First-principles data

Formula	Symmetry	Case	Theory	Remark	Result	experimental value
CTe2	Pbcn	-	DD-PBE0	-	calculated direct band gap 1.857 eV	-
TaPt6Sn	P4/mmm	-	HSE12s+SOC	-	volume 15.8 Å^3/atom	-
ordered Ga0.2Al0.8P0.2As0.8	R3m	[1-100], [11-20] shear strain component = +2.25%	PET-OMAD-S (machine-learned potential)	-	energy relative to the unstrained structure 1.443 meV atom⁻¹; stress in shear 0.923 GPa	-
La2CuN3	Immm	biaxially strained by -1.2% in the (100) plane	MACE-MPA-0 (machine-learned potential)	-	volume 14.9 Å^3/atom	-
HfZr2S2Te4	Cm	biaxially strained by -1.2% in the (001) plane	r²SCAN+D3(BJ)	-	length of lattice vector a 19.86 Å; lattice parameter b 3.831 Å; cell parameter along the c axis 6.630 Å; ρ 6.160 g cm⁻³; average nearest-neighbour interatomic distance 2.684 Å; shortest bond length from Zr to its first coordination sphere 2.534 Å	-
LiCdPS4	I-4	-	WC	-	directionally averaged hole effective mass (harmonic mean) 1.049 m_e	-
FeCoPtNi	Pmmm	-	MACE-MPA-0 (machine-learned potential)	-	incompressibility 206 GPa	-
CrIr7	Fm-3m	-	HSE06	-	softest optical mode frequency at q = 0 (negative if unstable) 115.1 cm⁻¹	-
Fe3Co2	C2/c	-	PBEsol	-	volume 9.8 Å^3/atom	-
BiMoN3	Ama2	-2% uniaxial strain parallel to [100]	HSE06	-	calculated band gap 1.35 eV	-
seifertite (SiO2)	Pbcn	-	evGW@r²SCAN	-	calculated band gap 9.71 eV	SiO2 (amorphous, fused silica): band gap = 9.0 eV (298 K)
MgAlInHfO6	R3	-	PBEsol	-	E_f -2.80 eV per atom	-
AuNbN2	R-3m	-	PBEsol	-	elastic stiffness constant C44 26.84 GPa; ν_VRH 0.352	-
CsCl-type MnPd	-	-	PBEsol+SOC	not the ground state	magnetic moment per atom 2.19 μ_B/atom	-
ScPtCoCu	Pmmm	-	PBEsol	-	ρ 11.04 g cm⁻³; average nearest-neighbour interatomic distance 2.644 Å; length of lattice vector a 3.705 Å; lattice parameter b 3.774 Å; cell parameter along the c axis 3.899 Å; Co-site bond length averaged over the 12 nearest neighbours 2.682 Å	-
MgSi2	P4_2/mnm	-	r²SCAN	-	DOS near E_F (about ±0.2 eV) 0.321 states/eV per atom	-
TlSnSbBr6	P312	biaxially strained by -1.2% in the (0001) plane	r²SCAN+rVV10	-	calculated direct band gap 2.334 eV	-
BaZn2Si	Pmmn	-	r²SCAN	-	ρ 5.511 g cm⁻³; average nearest-neighbour interatomic distance 2.753 Å; length of lattice vector a 4.368 Å; lattice parameter b 5.709 Å; cell parameter along the c axis 7.158 Å; minimum distance from Zn to any other atom 2.566 Å	-
CsIBr6	C2/m	-	DD-r²SCANH	-	calculated direct band gap 2.397 eV	-
YScH2ClI3	P3m1	-	HSE06+D3	-	calculated direct band gap 3.078 eV	-
Al5InSb2As4	P3m1	-	DD-RSH-CAM	-	strong optical absorption onset E_onset at 10 μm⁻¹ 2.679 eV; optical reflectivity at a wavelength of 589 nm 31.16 %; refractive index n (λ = 589 nm) 3.523; imaginary part of the refractive index at 589 nm 0.113; refractive index n (λ = 193 nm) 1.238; imaginary part of the refractive index at 193 nm 2.649	-
wadsleyite (Mg2SiO4)	Imma	-	GW (G₀W₀@PBEsol)	-	calculated band gap 7.53 eV	Mg2SiO4 (forsterite, Pnma): band gap = 8.8 eV (298 K, approximate value)
Ba5YC6	C2/m	-1.5% uniaxial strain along [010]	PET-OMAD-S (machine-learned potential)	-	volume 21.8 Å^3/atom	-
Ag9Cu3Sn4	Pm	biaxially strained by -3% in the (010) plane	SevenNet-0 (machine-learned potential)	-	energy relative to the unstrained structure 7.097 meV atom⁻¹; average of the two in-plane principal stresses (tension taken as positive) -2.253 GPa	-
SrLa3Mg4	I4/mmm	-	r²SCAN	-	E_f -0.09 eV per atom	-
Mg2ZrPbO6	R3	keeping the Mg2ZrSnO6 lattice	r²SCAN	-	VRH shear modulus G 83.21 GPa; E_Hill 214.9 GPa; elastic stiffness constant C11 306.1 GPa; elastic stiffness constant C12 144.9 GPa; elastic stiffness constant C13 107.2 GPa	-
Ga2TeSe4	I4/m	+1% uniaxial strain along [001]	PET-MAD-S 1.6 (machine-learned potential)	-	volume 27.0 Å^3/atom	-
ZrS2	R-3m	-	r²SCAN+rVV10	-	volume 23.1 Å^3/atom	-
Fe4Pt3Ni	C2/m	-	HSE06	-	magnetic moment per atom 1.83 μ_B/atom	-
TaVGe	Imma	-	PBEsol+DMFT	-	largest paramagnetic-state d-shell local moment at long times 0.210 μB; maximum instantaneous local moment of a d shell 1.840 μB; m*/m_band 1.147	-
InSnBi	Cm	-	HSE06	-	calculated band gap 0.00 eV	-
HgCdSSe	P3m1	-	PET-OMat-S (machine-learned potential)	-	elastic stiffness constant C44 13.47 GPa; ν_VRH 0.348; aggregate compressional wave velocity V_P 3.288 km s⁻¹; polycrystalline transverse sound velocity 1.587 km s⁻¹; Debye temperature Θ_D from the average sound velocity 173.9 K	-